Calculated properties

Formula, Space group, Case, Method, Remark, Result, experimental value
gaseous Sc(OMe)3, -, name: trimethoxoscandium, binary-encounter-Bethe (BEB) theory on G0W0 levels//ωB97X-D3(BJ), not checked against measurements, total electron ionization cross section at 10 eV 0.0259 Å²; total electron ionization cross section at 12 eV 0.974 Å²; total electron ionization cross section at 15 eV 2.61 Å²; total electron ionization cross section at 20 eV 6.68 Å²; total electron ionization cross section at 30 eV 12.4 Å²; total electron ionization cross section at 50 eV 17.4 Å², -
TaAs, I41md, "free-standing 0.59 nm thick (001) film, 4 atomic layers, unlike faces with the top one Ta-terminated, with 8.4 H atoms/nm² adsorbed in an ordered layer on the top face", RPBE on rescaled r²SCAN geometries, functionals differ widely on its moments, maximum atomic magnetic moment 0.17 Bohr magnetons; min. on-site moment μ_min (negative if antiparallel to μ_max) 0.00 Bohr magnetons; Σμ_i over all atoms in the 5-atom cell 0.21 Bohr magnetons, -
AlN (aluminum nitride), -, "phosphorus replacing aluminum (P(Al)), total magnetic moment 0 μB for q = +2 and 1 μB for q = +1", HISS, one charge is never the lowest (negative U); this method missed its lab check, trap level Et − Ev (+/2+) 5.38 eV; trap depth Ec − Et (+/2+) 1.23 eV, -
Ga2O3 in the amorphous state, -, "H atom (neighbours Ga at 1.59 Å (which has 3 O), Ga at 2.19 Å (4 O); nearest O at 2.46 and 2.58 Å) at an O vacancy holding one H (charge 0; as H on metal; the missing O was bonded to 3 Ga; nearest metals Ga at 1.9 Å, Ga at 2.1 Å, Ga at 2.1 Å, Ga at 3.1 Å and Ga at 3.6 Å)", HSE06 on r²SCAN geometries, a learned potential made the glass; this form is never the stable one in HSE06, local s spin magnetization inside the PAW sphere 0.001 electrons, -
α-cristobalite SiO2(101) with 4.9 single silanols per nm², -, "surface O atom (bonded to Si, and to Si of the adsorbate; level with the adsorbate-free surface's top heavy atom) beside the adsorbed product of the step O-SiH(NMe2)2* + O3 → O-SiH(NMe2)(NMeCH2-OOOH)* (earlier: SiH(NMe2)3 binds at O-H and loses NMe2 as HNMe2), coverage 0.61 per nm²", r²SCAN+rVV10, the product may have lower forms, r(O-Si) 1.61 Å; oxygen–silicon bond distance to the adsorbate 1.63 Å, -
"dimerized Si(100) (2×1) fully covered by OH/H pairs, one per dimer, with the OH groups in line along one side of the row", -, "O atom (in C4H12O4Ti; bonded to C and Ti, and to Si of the surface) of reacted Ti(OMe)4 (turned into C4H13O5Ti (with OH from the slab, on Si)), adsorbate coverage of 0.85 per nm²", r²SCAN ΔSCF on r²SCAN+rVV10 geometries, "its lab check passed, but had no case like this; the surface is metastable, as it has a lower form; other products may be lower", "O 1s core-level binding energy (CLBE, from the surface's pre-adsorption vacuum level, aligned to one measured peak) 537.02 eV", -
4H-silicon carbide, P63mc, "phosphorus replacing silicon neighboring vanadium replacing silicon, 4H polytype, charge 0, spin 1, on the quasi-cubic site of Si and the quasi-cubic site of Si, about C1 symmetry, nucleus: Si with 4 C at 1.84 to 1.90 Å, 3.09 Å from the atom with the most spin, mean of 2 alike", HSE06, the isotropic part lacks core polarization, ²⁹Si principal hyperfine coupling constant (smallest in magnitude) -15.3 MHz; intermediate-magnitude principal value of the ²⁹Si hyperfine tensor -15.6 MHz; largest-magnitude principal component of A(²⁹Si) -18.3 MHz, -
bixbyite yttrium oxide, -, "germanium-vacancy pair (Ge(Y)–V(Y)), Q = -2 e, one Y site with CN = 6, d(Y–O) = 2.28 Å, the other with CN = 6, d(Y–O) = 2.25–2.33 Å", r2SCAN, such values missed their lab check, "O 1s XPS binding energy shift from the pristine host (initial-state approximation, one atom 1.5 Å away from the defect center) 0.20 eV; O 1s XPS binding energy shift from the pristine host (initial-state approximation, one atom 1.6 Å away from the defect center) 0.10 eV; O 1s XPS binding energy shift from the pristine host (initial-state approximation, one atom 2.8 Å away from the defect center) 0.45 eV; O 1s XPS binding energy shift from the pristine host (initial-state approximation, one atom 3.0 Å away from the defect center) -1.05 eV; O 1s XPS binding energy shift from the pristine host (initial-state approximation, one atom 3.1 Å away from the defect center) -1.23 eV; O 1s XPS binding energy shift from the pristine host (initial-state approximation, one atom 3.4 Å away from the defect center) -0.96 eV", -
"initially bare Al(111), then modified (added O: 3.6 per nm²)", -, "recoil ejection of O from the surface, kick along the outward normal to the O atom, which has 3 O-Al bonds to the surface and is outermost, 0.83 nm² cell at 0 K", r2SCAN, this method missed its lab check on differences between elements' cohesive energies, single-point removal energy of neutral O with no geometry optimization 7.96 eV, -
GaN (gallium nitride), -, "beryllium-manganese pair (Be(Ga)–Mn(Ga)), charge -1, spin 2, about Cs symmetry, nucleus: Mn with 4 N at 1.92 to 2.04 Å, part of the defect and with the most spin", PBEsol on HSE06 geometries, -, net unpaired spin inside the atomic Voronoi polyhedron 3.554 electrons, -
transition state 1 of F⁻-driven Si-N bond cleavage in Si(NH2)3-NH2 (cluster model of Si3N4) in water, -, "2 further explicit waters, etchant at 1 mol/L, associative path; at this point: Si-F forms", B3LYP-D4/C-PCM, -, distance between the central Si and the leaving N 1.738 Å; magnitude of the imaginary vibrational frequency 158 cm⁻¹; internuclear distance of the nascent Si–F bond 2.277 Å; forming bond–leaving group bond angle 81 deg, -
"lone Ag atom adsorbed on H-covered Ge(100)-2×1 (two H per dimer, one on each Ge atom)", -, -, r²SCAN+rVV10, "this method missed its lab check on barriers; it lies within the top layers, so is no ordinary adatom; may depend on the cell and k-mesh", "Ed (hopping, easiest direction) 0.149 eV", -
"CH3N(CH3)CHC(CH2)O* on NiSi(010) (Ni/Si termination, cell with b < a < c)", -, -, r²SCAN+rVV10//rev-vdW-DF2, the same calculation in rev-vdW-DF2 missed its lab check, "formation energy referenced to gas-phase CH4, H2O, NH3 and H2 3.62 eV", -
InP (indium phosphide), -, "magnesium-phosphorus pair (Mg(In)–P(In)), charge +1, Cs symmetry, local vibrational mode: the 7th highest of 12 found about its light atoms, mostly of atoms other than the defect's P and Mg, in a phonon gap", r2SCAN, further local modes may be missing, "max. E_kin(atom)/E_kin(mode) among the 3 P atoms at 2.27 Å from the defect P 0.33; proportion of the mode's vibrational kinetic energy localised on one P neighbour 2.27 Å from the P of the defect (2nd highest of 3 such neighbours) 0.28; KE_atom/KE_mode for P at 2.27 Å from the defect P (rank 3 of 3 such atoms, largest share first) 0.25; fraction of the mode's kinetic energy on one P atom 2.23 Å from the defect P atom 0.04", -
O interstitial defect in the vicinity of the orthorhombic Hf0.5Zr0.5O2(100)/a-SiO2 interface, -, "d = 4.8 Å from interface 1 into a-SiO2, bonding: 2 Si (q = 0), 2 Si (q = -2)", HSE06, one site in one model; the defect moves or rebonds away from this site, "total spin magnetisation in charge state 0 0.00 Bohr magnetons; length of the shortest bond formed by the O atom, with Si, charge state 0 1.596 Å; intrinsic atomic orbital charge, O atom, q = 0 -0.90 e", -
OH-terminated anatase TiO2(001) (4.7 terminal OH nm⁻²), -, "surface O atom (bonded to H and Ti, and to Mo of the adsorbate; donating an H bond to O; 0.1 Å above the adsorbate-free surface's top heavy atom) beside intact adsorbed MoOCl4, adsorbate coverage of 0.78 per nm²", PBEsol ΔSCF on r²SCAN+rVV10 geometries, "its lab check passed, but had no case like this; the real surface's full reconstruction is left out", "O 1s core-level binding energy (CLBE, from the surface's pre-adsorption vacuum level, aligned to one measured peak) 536.52 eV; O 1s binding energy shift relative to the substrate peak 0.83 eV", -
ZrN (zirconium nitride), Fm-3m, "F randomly substituted for N, concentration 24% on the nitrogen sublattice, 12.0 per 100 sites overall", PBEsol, many defects may have changed form on relaxing, typical F–F NN distance 2.32 Å; typical nearest-neighbor distance from F to N 2.84 Å; typical nearest-neighbor distance from F to Zr 2.17 Å; typical N–N NN distance 3.19 Å; typical nearest-neighbor distance from N to Zr 2.18 Å; typical Zr–Zr NN distance 3.04 Å, -
Fe in place of Ga at the 180° domain wall on (21-30) in wurtzite GaN, -, "an IDB* with a kink every 2½ cells, whose step moves those kinks, charge 0, one defect per 87 Å² of wall", HSE06 on r²SCAN+rVV10 geometries, not checked against measurements, "activation energy of the single wall step that crosses the defect, taken in the easier direction 1.026 eV; harder-direction activation barrier for a domain-wall step across the defect 1.027 eV; Ea for domain-wall motion past the defect (overall, easy direction) 1.210 eV; overall DW propagation barrier across the defect site (harder direction) 1.211 eV; domain-wall propagation barrier in the absence of the defect, at equal wall area 1.137 eV", -
Ru(0001) with no preadsorbed species, -, "band of the antisymmetric Ru-O stretch of O bonded to C and three Ru (mixed with the skeletal bend at Ru bonded to O and 9 Ru; 2 modes per cell) at the reacting site before the step OMe* → H2C=O* + H* (earlier: OMe is adsorbed alone), 1.0 nm² supercell", rev-vdW-DF2, not checked against measurements, absolute IR intensity A per cell (E-field perpendicular to the surface) 0.1 km/mol, -
interstitial Si near the interface of SiO2 on Si(001) (model 3), -, "5.4 Å into Si, measured from interface 1, 4 Si bonds (q = +2), 4 Si bonds (q = -1)", HSE06, one site in one model; the defect moves or rebonds away from this site, "total spin magnetisation in charge state -1 1 Bohr magnetons; minimum bond length at the Si atom (Si–Si bond), charge state -1 2.292 Å; intrinsic atomic orbital charge, Si atom, q = -1 -0.16 e; highest Hirshfeld atomic spin density, on Si, q = -1 0.18 Bohr magnetons", -
Ga-Zn-O in the amorphous phase (Ga:Zn at. ratio 1:5), -, "O atom (bonded to 1 Ga and 3 Zn; 2.62 Å from the defect) at an O vacancy (charge 0; the missing O was bonded to 2 Ga and 1 Zn; nearest metals Ga at 1.3 Å, Ga at 1.5 Å, Zn at 2.6 Å, Zn at 3.1 Å and Zn at 3.1 Å)", r2SCAN, such values missed their lab check; a learned potential made the glass, ¹⁷O quadrupolar coupling constant C_Q 2.87 MHz; quadrupolar asymmetry parameter ηQ 0.40, -
In-Zn-O in the amorphous phase (In:Zn at. ratio 2:1), -, hydroxyl's O at interstitial H (charge +1), r²SCAN with a full core hole, such values missed their lab check; a learned potential made the glass; some sites aren't minima in HSE06; some sites include a lasting rearrangement of the glass, "arithmetic mean of the oxygen K-edge onsets of 32 sites (defined at 0.25 Mb, 1 eV spectral broadening, energy axis calibrated with the measured ZnO peak) 533.25 eV; lowest site-resolved O K-edge NEXAFS onset (32 sites, threshold of 0.25 Mb, spectra broadened by 1 eV and calibrated to the experimental peak of ZnO) 532.39 eV; highest site-resolved O K-edge NEXAFS onset (32 sites, threshold of 0.25 Mb, spectra broadened by 1 eV and calibrated to the experimental peak of ZnO) 533.92 eV; 1σ scatter of the O K-edge XAS onset over 32 sites 0.38 eV; site-averaged O K-edge XANES onset energy (5 sites with 2 In nearest neighbors, 0.25 Mb cross-section criterion, 1 eV broadening, energy scale aligned with the measured ZnO peak) 532.88 eV; average O K-edge XAS onset for the 10 atoms with 2 In and 1 Zn nearest neighbors (σ_abs = 0.25 Mb, 1 eV broadening, calibrated against the measured peak of ZnO) 533.37 eV", -
Ta(NtBu)(NEt2)3 adsorbed on a free monolayer of h-BN, -, "intact molecule, surface coverage 0.74 nm^-2", r²SCAN+rVV10 in VASP, not checked against measurements, "adsorption energy, negative when adsorption is favourable -0.98 eV", -
Sc–N bond cleavage in ScCl2(H2O)-NHSc(OH)2(H2O) (a cluster model of ScN) by HF2⁻ in aqueous solution, -, "3 additional explicit water molecules, 1 M etchant, pathway in which the metal first binds the incoming group", LC-ωPBE-D3(BJ)/SMD//B3LYP-D4, "this method missed its lab check; the change with temperature is unreliable; rough, as its top isn't a saddle; the metal has fewer neighbors than in many solids, so may react far more easily than its film; the metal may hold too few waters; ωB97M-V's barriers on metals are below measured ones; forms with a further bridge, which can be much lower, were left out", log10 of the per-bond transition state theory rate in s⁻¹ at 80 °C in 1 M etchant 4.3, -
In-Ga-O in the amorphous phase (In:Ga at. ratio 3:1), -, "In atom (bonded to 5 O; 3.45 Å from the defect) (the lower in coupling of 2 such) at an O vacancy with one H 3.7 Å away (charge -1; as H on metal; the missing O was bonded to 2 In and 1 Ga; the metals nearest to the vacant site are In at 2.0 Å, In at 2.0 Å, In at 3.4 Å, In at 3.4 Å and In at 3.5 Å)", r2SCAN, "such values missed their lab check, which had only other elements; a learned potential made the glass; metals trap two of the electrons, and in HSE06 such forms are almost never as stable as charge +1; the sign means little, as η is near 1", quadrupole coupling constant C_Q of ¹¹⁵In -190 MHz; quadrupolar asymmetry parameter ηQ 0.98, -
heavily carbon-doped InAlP2 (P-4m2) with 12.5% indium-site substitution (1.4×10²¹ cm⁻³), -, "ordered alloy, periodic neutral dopants, undoped r2SCAN lattice, site symmetry m, no SOC", LAK on r²SCAN geometries, "not checked against measurements; another form is close in energy, and other methods may prefer it", "doping-induced shift ΔE of the lowest sublevel of the split CB edge for minority-spin electrons -0.875 eV; spectral weight, lowest split CBM level (minority spin) 13 %; minority-spin CB edge shift (doped − undoped), second-lowest split level 0.029 eV; share of the conduction-band-edge spectral weight in its second-lowest split component (minority spin) 43 %; third-lowest conduction band edge sublevel shift on doping (minority spin) 0.273 eV; share of spectral weight in the third-lowest sublevel of the split CBM, minority spin 7 %", -
CdTe (cadmium telluride), -, phosphorus replacing cadmium (P(Cd)), DD-RSH-CAM, "spin-orbit coupling matters here, and is left out; a lower state may be missing", trap level Et − Ev (0/+) 1.34 eV; trap depth Ec − Et (0/+) 0.63 eV; trap level Et − Ev (-/0) 1.79 eV; trap depth Ec − Et (-/0) 0.17 eV, "CdTe (F-43m): defect level above the valence band = 68.2 meV (for P, acceptor, photoluminescence), defect level above the valence band = 0.32 eV (for P, deep hole trap P1 specific to P doping, not the shallow acceptor; emission activation energy, p-type, DLTS)"
"1,3-C6H8 on CH2CHCH2-precovered Rh(111) (3.0 nm⁻²)", -, "1.01 nm² cell, chd: 1,3-cyclohexadiene", RPBE//rev-vdW-DF2, "the same calculation in rev-vdW-DF2 missed its lab check on clean surfaces; the layer rearranges into a higher form than its reference, and a lower one may exist", "surface binding energy of the adsorbate, Eb (negative if bound) 1.37 eV; adsorption energy difference from the bare surface (positive if weaker) 2.07 eV", -
amorphous 1:1:4 indium-gallium-zinc oxide, -, "O atom (bonded to 4 Zn; 3.80 Å from the defect) at interstitial H (charge -1; as a hydroxyl; nearest metals Zn at 2.5 Å, Zn at 2.5 Å, Zn at 2.5 Å, Zn at 2.8 Å and Ga at 3.2 Å)", HSE06 on r²SCAN geometries, "such values missed their lab check; a learned potential made the glass; it may ionize in a larger cell; metals trap two of the electrons, and in HSE06 such forms are almost never as stable as charge +1", ¹⁷O quadrupolar coupling constant C_Q 2.00 MHz, -
Si(001) with an overlayer of HfO2, -, Hf atom (bonded to 5 O at 2.01 to 2.17 Å and 1 Hf at 3.46 Å; 2.0 Å from the defect's centre; 6.7 Å into the amorphous HfO2 from the interface) at an O vacancy (charge 0; 6.6 Å into the amorphous HfO2 from the interface) in a stack, PBEsol ΔSCF on HSE06 geometries, "atoms' shifts narrowly missed their lab check; one small model of the interface; a final state kept from drawing electrons into an empty level; without the defect, a final state kept from drawing electrons into an empty level; the frozen core made Hf's shifts 21% too large in test molecules", Hf 4f BE shift vs. the same atom without the defect -0.24 eV; initial-state contribution to the Hf 4f core-level shift relative to the same atom without the defect 0.03 eV; contribution of final-state screening to the hafnium 4f XPS shift compared with the same atom without the defect -0.27 eV, -
"a-SiOₓ (x = 1.5, Si44O66 model)", -, "reaction Si-O + HCl → Si-Cl + H-O of one molecule with one Si-O bond, arithmetic mean across 2 typical bonds", r²SCAN+rVV10, this method missed its lab check on reaction energies; the glass is a bond-switching model; at some sites the attacked bond doesn't fully break, "energy change on reaction, starting from the free gas and the gas-free glass (negative when favoured) 0.97 eV", -
As2GaIn, -, "Ga primary knock-on atom (PKA), single 15.7 eV PKA trajectory in CuAu-ordered zinc blende, 144-atom cell, T = 0 K, struck atom bonded to 4 As, kick [-0.61 -1 0.69] at 12° from the nearest bond, line passing 0.5 Å from the As atom 2.4 Å ahead", r²SCAN molecular dynamics, -, number of surviving As vacancies 1; number of surviving Ga vacancies 0.00; number of surviving In vacancies 0.00; final N_int + N_off-site + N_antisite 2; number of same-species replacements 0.00; final PKA displacement 0.5 Å, -